ZnAl₂O₄ spinel, -0.75% uniaxial deformation along [110]
functional: WC
E(ε) − E(0): 0.449 meV atom⁻¹
uniaxial stress (tension positive): -2.046 GPa

AgCNS (R3m), +1.5% uniaxial deformation along [1-100]
functional: r²SCAN+SOC
E(ε) − E(0): 0.127 meV atom⁻¹
uniaxial stress (tension positive): 0.123 GPa

wurtzite SiC, shear strain of +6.75% between the [11-20] and [1-100] directions
functional: PBEsol+D3(BJ)
E(ε) − E(0): 29.11 meV atom⁻¹
shear stress: 13.41 GPa

beta-PtO₂ (Pnnm), -3% uniaxial deformation along [001]
functional: WC
E(ε) − E(0): 10.55 meV atom⁻¹
uniaxial stress (tension positive): -10.39 GPa

Cs₂YbCl₄ (I4/mmm), (001) biaxial strain, ε = +1.5%
functional: SevenNet-0+D3(BJ) (machine-learned potential)
E(ε) − E(0): 2.257 meV atom⁻¹
⟨σ_∥⟩ (tension positive): 0.670 GPa

Cd₄S₃Se (I4/mmm), -2% uniaxial deformation along [100]
functional: DFT-r2SCAN
E(ε) − E(0): 2.902 meV atom⁻¹
uniaxial stress (tension positive): -2.283 GPa

Cs₂KRbCa₄Sb₄ (I4mm), -0.5% uniaxial deformation along [100]
functional: DFT (LDA)
E(ε) − E(0): 0.105 meV atom⁻¹
uniaxial stress (tension positive): -0.167 GPa

Cu₂GeS₂Se (Imm2), (001) biaxial strain, ε = -1%
functional: MACE-MPA-0 (machine-learned potential)
E(ε) − E(0): 0.934 meV atom⁻¹
⟨σ_∥⟩ (tension positive): -0.760 GPa

InGa₃Te₃S (P3m1), (0001) biaxial strain, ε = -2%
functional: r²SCAN+D3(BJ)
E(ε) − E(0): 7.486 meV atom⁻¹
⟨σ_∥⟩ (tension positive): -2.106 GPa

2H-WSe₂, shear strain of +3.6% between the [11-20] and [0001] directions
functional: GFN1-xTB (tight binding)
E(ε) − E(0): 1.238 meV atom⁻¹
shear stress: 0.550 GPa

MgSnP2 (I-42d), +1.2% uniaxial strain along [110]
functional: SevenNet-l3i5 (machine-learned potential)
E(ε) − E(0): 0.800 meV atom⁻¹
uniaxial stress (tension positive): 0.841 GPa

AgBi₃S₆ (P-1), +1.6% uniaxial deformation along [010], cell otherwise fixed
functional: DFT-r2SCAN
E(ε) − E(0): 2.200 meV atom⁻¹
uniaxial stress (tension positive): 1.768 GPa

rock-salt PbTe (Fm-3m), +0.75% uniaxial deformation along [110]
functional: DFT-r2SCAN
E(ε) − E(0): 0.295 meV atom⁻¹
uniaxial stress (tension positive): 0.363 GPa

WN₂ (P-6m2), (10-10) biaxial strain, ε = -2.4%
functional: r²SCAN+SOC
E(ε) − E(0): 31.25 meV atom⁻¹
⟨σ_∥⟩ (tension positive): -23.02 GPa

GaAlSSe2 (Cc), -4.5% biaxial strain in the (001) plane
functional: DFT-PBEsol
E(ε) − E(0): 29.51 meV atom⁻¹
⟨σ_∥⟩ (tension positive): -5.130 GPa

Li₄CuNBrCl (Imm2), (010)-plane biaxial strain: +1%, cell clamped out of plane
functional: WC
E(ε) − E(0): 1.278 meV atom⁻¹
⟨σ_∥⟩ (tension positive): 1.220 GPa

TiSiO₄ (Cmmm), shear strain of +3% between the [010] and [001] directions
functional: PET-MAD-S 1.6 (machine-learned potential)
E(ε) − E(0): 3.327 meV atom⁻¹
shear stress: 3.933 GPa

Fr₂CuAgTiS₄ (C222), +1% uniaxial deformation along [010]
functional: SCAN+rVV10
E(ε) − E(0): 0.337 meV atom⁻¹
uniaxial stress (tension positive): 0.443 GPa

BaBi2Al2O7 (R32), +0.75% biaxial strain in the (0001) plane
functional: DFT-r2SCAN
E(ε) − E(0): 0.886 meV atom⁻¹
⟨σ_∥⟩ (tension positive): 1.064 GPa

YScN₂ (Pmmn), (001) biaxial strain, ε = +0.75%
functional: DFT-r2SCAN
E(ε) − E(0): 1.747 meV atom⁻¹
⟨σ_∥⟩ (tension positive): 3.106 GPa

ScAlN₂ (P-4m2), (001) biaxial strain, ε = +2%
functional: DFT-PBEsol
E(ε) − E(0): 4.865 meV atom⁻¹
⟨σ_∥⟩ (tension positive): 3.091 GPa

ZrSnO4 (I-4m2), +1.6% biaxial strain in the (001) plane
functional: DFT-r2SCAN
E(ε) − E(0): 5.403 meV atom⁻¹
⟨σ_∥⟩ (tension positive): 3.986 GPa

AlSb (F-43m), +0.75% biaxial strain in the (110) plane
functional: PET-OMAD-S (machine-learned potential)
E(ε) − E(0): 1.045 meV atom⁻¹
⟨σ_∥⟩ (tension positive): 0.784 GPa

YAgSe₂ (C2/m), (010)-plane biaxial strain: +1%, cell clamped out of plane
functional: SevenNet-l3i5 (machine-learned potential)
E(ε) − E(0): 1.509 meV atom⁻¹
⟨σ_∥⟩ (tension positive): 0.892 GPa